Computed values

crystal & space group & case & theory & remark & result \\
\hline
formation of adsorbed atomic Zn and adsorbed N(CH$_{3}$)$_{2}$ from Zn(N(CH$_{3}$)$_{2}$)* on Mo(110) & - & - & harmonic transition-state theory on r2SCAN+rVV10//rev-vdW-DF2 & the same calculation in rev-vdW-DF2 missed its lab check on barriers; the saddle has no imaginary mode on a rigid slab; the barrier may be too low, as DFT didn't follow the whole path & base-10 logarithm of the forward reaction rate constant in s⁻¹ at 200 °C 12.0; base-10 logarithm of the forward reaction rate constant in s⁻¹ at 300 °C 12.2; base-10 logarithm of the forward reaction rate constant in s⁻¹ at 400 °C 12.4; lg(k$_{rev}$/s⁻¹) at 300 °C, site-normalised, unit coverages 7.5 \\
reaction of adsorbed PtCl₂(CO)₂ with adsorbed SiH₃ to give adsorbed PtCl(CO)₂ and SiH₃Cl on silicon-terminated PtSi(011) (lattice constants b < a < c) & - & - & optB88-vdW//rev-vdW-DF2 & this method puts whole depositions too far uphill; a pose with a barely broken bond is lower; a bond is so stretched that an adsorbate may be little more than its pieces & Δ$_{r}$E for separately adsorbed species 0.05 eV \\
RuCp2 adsorbed on Si(110), with one H on each top Si atom & - & intact molecule, surface coverage 0.80 nm^-2 & RPBE-D3//r2SCAN+rVV10 & not checked against measurements & adsorption energy (negative if bound) -0.40 eV \\
extra Cu atom in OSG (SiCOH) in which one quarter of the bridges are CH$_{2}$ & - & cell average, taking the minimum-energy configuration from each cell & r2SCAN+rVV10 on r2SCAN geometries & not checked against measurements; the glass is a bond-switching model & (+/−) charge transition level above the VBM 3.13 eV \\
dried amorphous SiO2, with strained, exposed Si and 1.4 free OH per nm² & - & Mg atom (in C5H5Mg; bonded to 5 C, and to O of the surface) of reacted MgCp2 (split into C5H5Mg (on O) and C5H5 (on Si)), coverage 0.69 per nm² & r2SCAN ΔSCF on r2SCAN+rVV10 geometries & not checked against measurements; one small patch, and a learned potential made the glass; the surface is metastable, as it has a lower form; other products may be lower & core-level Mg 2p3/2 binding-energy shift (relative to Mg bonded to 10 C in gaseous MgCp2) 0.42 eV; initial-state part of the Mg 2p3/2 shift (relative to Mg bonded to 10 C in gaseous MgCp2) 0.75 eV; final-state (screening) part of the Mg 2p3/2 shift (relative to Mg bonded to 10 C in gaseous MgCp2) -0.33 eV \\
Cu & Fm-3m & C-N pair (interstitial C and interstitial N), 108-site supercell & r2SCAN & not checked against measurements; may not be converged with the k-mesh; only an order of magnitude, with no vibrational entropy & log10 of the equilibrium association constant K = [XY]/([X][Y]) in dilute solution at 100 °C (pair and free-solute concentrations per host atom) 2.7; log10 of the equilibrium association constant K = [XY]/([X][Y]) in dilute solution at 400 °C (pair and free-solute concentrations per host atom) 2.0 \\
aqueous-phase F⁻ attack that cleaves the Si–N bond of the SiN_x model cluster Si(OH)$_{2}$F-NHSiH$_{3}$ & - & with 3 extra explicit water molecules and 1 M etchant, via an associative route & ωB97M-V/SMD//B3LYP-D4 & this method missed its lab check & relative electronic energy of the pre-reactive complex (separated reactants set to zero) -64.6 kJ mol⁻¹; electronic energy of the first transition state (Si-F bond formation) relative to the separated reactants -51.6 kJ mol⁻¹; electronic energy of the first intermediate (adduct) relative to the separated reactants -83.4 kJ mol⁻¹; relative electronic energy of TS2 (H transfer, separated reactants as zero) -18.5 kJ mol⁻¹; INT2 (adduct) electronic energy relative to infinitely separated reactants -28.4 kJ mol⁻¹; electronic energy of the third saddle point (H transfer) relative to the separated-reactant limit -21.9 kJ mol⁻¹ \\
the reaction Al(CH3)3Cl* → Al(CH3)2Cl* + CH3* on Al/Sc-terminated Al3Sc(111) & - & - & harmonic transition-state theory on RPBE//rev-vdW-DF2 & an adsorbate has partly split & base-10 logarithm of the forward reaction rate constant in s⁻¹ at 200 °C 5.7; base-10 logarithm of the forward reaction rate constant in s⁻¹ at 300 °C 6.8; base-10 logarithm of the forward reaction rate constant in s⁻¹ at 400 °C 7.5 \\
a-In-Zn-O (cation ratio In:Zn = 1:1) & - & In atom (bonded to 5 O; 2.98 Å from the defect) at interstitial H (charge +1; as a hydroxyl; nearest metals Zn at 2.2 Å, Zn at 2.4 Å, Zn at 2.5 Å, In at 2.6 Å and In at 2.7 Å) & LAK on r2SCAN geometries & such values missed their lab check, which had only other elements; a learned potential made the glass; includes a lasting rearrangement of the glass & ¹¹⁵In NQCC (C_Q) -353 MHz \\
Ge(100)-(2×1) with 0.5 ML OH and 0.5 ML H (one of each on every dimer, OH all on one side of the row) & - & band of the torsion of OH bonded to Ge (the lower in wavenumber of 2 such; one mode per cell) at the reacting site after the step O-H* + Hf(NEtMe)4 → O-Hf(NEtMe)3* + HNEtMe, A$_{cell}$ = 1.3 nm² & PBEsol & not checked against measurements; the product may have lower forms & I$_{IR}$ per cell (E ⊥ surface) 2.3 km/mol \\
zincblende SiGe & - & interstitial vanadium, atomically ordered alloy, net magnetization 3 μB/cell (q = +2), 4 μB/cell (q = +1) & HSE06 & such values missed their lab check & luminescence band width at 0 K for capture of an electron by the defect with charge +2 0.04 eV; spectral width of the emission at T = 0 K (h⁺ capture, initial q = +1) 0.04 eV \\
gaseous Zr(O)H2⁺ & - & doublet, rearranged, cation of: dihydridooxozirconium & ωB97X-D3(BJ) & - & Zr Hirshfeld charge 1.16 e; O Hirshfeld charge -0.30 e; lowest Hirshfeld (stockholder) charge at any one hydrogen centre -0.12 e; maximum Hirshfeld partial charge among the H atoms 0.25 e; net Hirshfeld spin population at the Zr site 0.99; net Hirshfeld spin population at the O site 0.01 \\
4H-SiC & - & interstitial H complexed with substitutional Cl on the C site, 4H polytype, charge 0, Cs symmetry, local vibrational mode: the 3rd highest of 3, a bend or wag of H across its bond to Si & HSE06 at r2SCAN's lattice & - & harmonic vibrational wavenumber 1431 cm-1 \\
alpha-Al$_{2}$O$_{3}$ & R-3c, no. 167 & substitutional Fe on the Al site, charge -2, spin 3/2, about C3 symmetry, nucleus: Al with 6 O at 1.80 to 2.09 Å, 2.76 Å from the atom with the most spin, mean of 3 alike & HSE06 & the isotropic part lacks core polarization & isotropic hyperfine parameter a for ²⁷Al -0.64 MHz; b(²⁷Al) = (A$_{∥}$ − A$_{iso}$)/2 0.89 MHz \\
the aqueous cleavage of the Si-N bond of Si(CH3)(NH2)2-NHSiH3 (a cluster model of SiCN) by HF with H3O⁺ & - & 3 further explicit waters, etchant at 1 mol/L, its parts already together, associative path & LC-ωPBE-D3(BJ)/SMD//B3LYP-D4 & this method missed its lab check; the change with temperature is unreliable; probably overstates the barrier, as another protonated group would leave first; another path, with a much lower barrier, may be taken instead; ωB97M-V's Si-N barriers are far below those from measured etch rates & lg(k/s⁻¹) per bond from Eyring theory at 80 °C and c(preassociated etchant) = 1 mol/L 5.4 \\
a 4-atom Mo cluster on bare MgO(100) & - & lowest form found, unreacted with the surface & rev-vdW-DF2 & the same calculation in r2SCAN+rVV10 missed its lab check & cluster binding energy per atom vs. separated adatoms on the surface (positive = bound) 3.07 eV; energy cost of splitting off one atom as an isolated adatom 4.52 eV; formation energy per atom with respect to bulk metal 3.09 eV; average energy per atom needed to remove all atoms of the cluster from the surface to vacuum as free atoms 3.67 eV; dissociation energy into adsorbed 2-atom and 2-atom clusters 3.20 eV \\
HF$_{2}$⁻-induced rupture of the Si–O linkage of Si(OH)F$_{2}$-OH in aqueous medium & - & with 3 extra explicit water molecules and 1 M etchant, via an associative route & ωB97M-V/SMD//B3LYP-D4 & this method missed its lab check & G$_{rel}$ of the reactant complex (RC) at 25 °C, with the infinitely separated reactants set to zero 2.3 kJ mol⁻¹; first transition-state free energy referenced to the reactants at infinite separation (silicon–fluorine bond formation, 25 °C) 15.1 kJ mol⁻¹; Gibbs free energy at 25 °C of adduct intermediate Int1 referenced to the infinitely separated reactants -7.5 kJ mol⁻¹; free energy of the second transition state (Si–O bond formation and hydrogen transfer) with respect to the isolated reactants at 25 °C 22.5 kJ mol⁻¹; Gibbs energy ΔG of the 2nd intermediate (addition complex) relative to the infinitely separated reactants at 25 °C 13.2 kJ mol⁻¹; free energy of the third transition state (Si-O bond breaking with hydrogen transfer) with respect to the isolated reactants at 25 °C 22.9 kJ mol⁻¹ \\
a single Ir adatom on Ir(111) with Ta in a quarter of its top layer & - & - & PBEsol & the same calculation in r2SCAN+rVV10 missed its lab check on metal adatoms; the added element's arrangement is assumed & energy of adsorption from the free atom (negative for stable adsorption) -6.722 eV \\
monoclinic ZrO2 & P21/c & vacancy of O next to a vacancy of Zr, charge -3, spin 1/2, on the O site with 3 Zr at a mean 2.09 Å, about C1 symmetry, nucleus: O with 4 Zr at 2.16 to 2.28 Å, 2.25 Å from the atom with the most spin & DD-PBE0 on HSE06 geometries & the sign means little, as η is near 1 & electric quadrupole interaction constant eQV_zz/h of O-17 -0.63 MHz \\
tungstenite (WS$_{2}$) & P6$_{3}$/mmc, no. 194 & interstitial Cu, μ$_{i}$ = μ$_{i}$(pure element) for every species & rev-vdW-DF2 with HSE06 band edges & a lower state may be missing; not checked against measurements & formation energy with the Fermi level at midgap 1.35 eV; most stable charge state with the Fermi level at midgap 1 e \\
W(110) (clean surface) & - & reaction HfCl4 → HfCl3* + Cl* at a full inhibitor layer of acetic acid (bound by AcOH → C2H3O2* + ½ H2; 7.4 per nm²), slab cell with a surface area of 1.48 nm² & rev-vdW-DF2//r2SCAN+rVV10 & not checked against measurements; the inhibitors move aside, over an unknown barrier & reaction energy with the products still adsorbed, referenced to the separated reactants 0.54 eV \\
H-covered AlN(000-1) & - & reaction InCH3(g) → InCH3* (adsorption of a growth species), H on three top atoms in four, 1.00 nm² cell & RPBE//r2SCAN+rVV10 & not checked against measurements & adsorption energy (negative if bound) -0.36 eV \\
a-Ga-Zn-O (cation ratio Ga:Zn = 1:1) & - & Ga atom (neighbours O at 1.82, 1.83 and 1.85 Å; nearest metal Zn at 3.14 Å; 1.9 Å from the defect) at an O vacancy (charge +1; the missing O was bonded to 2 Ga and 1 Zn; nearest metals Ga at 1.8 Å, Ga at 1.9 Å, Zn at 2.6 Å, Ga at 3.5 Å and Ga at 3.8 Å) & LAK on r2SCAN geometries & not checked against measurements; a learned potential made the glass; the isotropic part lacks core polarization; this form is never the stable one in HSE06 & isotropic hyperfine coupling a$_{iso}$ of gallium-69 645 MHz; principal ⁶⁹Ga hyperfine coupling constant of smallest magnitude 599 MHz; intermediate-magnitude principal value of the ⁶⁹Ga hyperfine tensor 602 MHz; largest-magnitude principal value of the ⁶⁹Ga hyperfine tensor 735 MHz \\
one Co atom on free-standing pristine monolayer GaS & - & - & HSE06+rVV10 on r2SCAN+rVV10 geometries & not checked against measurements & through-plane migration barrier across the sheet from the deepest site 1.93 eV \\
gas-phase ligand-exchange reaction TiBr$_{4}$ + Si$_{2}$H$_{6}$ → TiHBr$_{3}$ + SiH$_{3}$SiH$_{2}$Br & - & - & transition-state theory with Eckart tunneling on ωB97M-V//ωB97X-D3(BJ) & not checked against measurements & log10(k$_{∞}$/cm³ molecule⁻¹ s⁻¹) at 100 °C -30.1; log10(k$_{∞}$/cm³ molecule⁻¹ s⁻¹) at 200 °C -26.6; log10(k$_{∞}$/cm³ molecule⁻¹ s⁻¹) at 300 °C -24.3; log10(k$_{∞}$/cm³ molecule⁻¹ s⁻¹) at 400 °C -22.7 \\
Cl-substituted SnO$_{2}$ (P42/mnm, 1.04% of the O sublattice, dopant concentration 5.7×10²⁰ cm⁻³) & - & periodic array of neutral dopants, at the undoped r2SCAN lattice, site symmetry mm2 & r2SCAN & not checked against measurements; another form is close in energy, and other methods may prefer it & mean Cl nearest-neighbour bond length 2.385 Å; distance from Cl to its closest neighboring atom 2.346 Å; largest first-shell Cl–neighbor separation 2.405 Å; displacement of the Cl atom from its ideal lattice site 0.08 Å; mean NN distance d$_{NN}$ of the replaced atom (undoped host) 2.064 Å; mean Δa/a$_{0}$ (free cell) 0.364 % \\
SiClCH₂CHCH₂(ads) → CH₂CHCH₂(ads) + SiCl(ads) on δ-Ni₂Si(100) with Ni termination, axes b < a < c & - & - & rev-vdW-DF2 & this method missed its lab check; the surface itself rearranges & reaction barrier measured from the adsorbed reactant 0.70 eV \\
chain-C6(ad) → 2 CCC(ad) on rhodium (111) & - & chain-C6: a chain of bare carbon atoms & rev-vdW-DF2 & not checked against measurements & Δ$_{r}$E for separately adsorbed species 0.23 eV \\
β-Si$_{3}$N$_{4}$(0001) (NH$_{2}$: 6.0 nm⁻², NH: 6.0 nm⁻²) & - & band of the N-H stretch of weakly hydrogen-bonded NH bonded to two Si (one mode per cell) at the reacting site before the step N-H* + SiMe2(NMe2)2 → N-SiMe2(NMe2)* + HNMe2, A$_{cell}$ = 1.5 nm² & PBEsol & such values missed their lab check in r2SCAN+rVV10 & ω$_{harm}$ 3162 cm-1 \\
gas-phase dissociation CoH2Cl⁺ (rearranged) → CoHCl⁺ (rearranged) + H & - & - & ωB97M-V//ωB97X-D3(BJ) & not checked against measurements; unsure, as CCSD(T) disagrees & energy change on dissociation at 0 K 2.24 eV \\
aqueous conversion of [Cu(CHN4)(H2O)4]⁺ (square pyramidal, doublet, ligand bound by 1 ring N) to [Cu(CHN4)(H2O)3]⁺ (square planar, doublet, ligand bound by 1 ring N) & - & balanced by liquid water; ligand, in any protonation state: tetrazolate & PBE0-D3(BJ)/SMD//B3LYP-D4 with no outer waters & not checked against measurements & ΔG° at 25 °C 11.9 kJ mol⁻¹ \\
tetragonal rutile SnO$_{2}$ & - & oxygen vacancies, 1 × 10²⁰ neutral defects per cubic centimeter & PBEsol (partly with r2SCAN force constants) + T-matrix and Boltzmann transport & the same calculation in r2SCAN missed its lab check; a lower structure may have been missed; this charge state may not be the stable one & lattice thermal conductivity perpendicular to the c axis at 300 K 19.0 W m-1 K-1; κ$_{L}$ ∥ c at 300 K 28.5 W m-1 K-1 \\